AM05 run on BaSrGa4 (F-43m) finished: formation energy = -0.40 eV/atom
DFT (r2SCAN) run on YbPt2Si2 (I4/mmm) (remark: doubtful) finished: formation energy = -1.02 eV/atom